Calculated properties

Calculations on FeB-type hafnium monosilicide [Pnma, #62] with HSE yield an elastic Debye temperature θD of 415.6 K.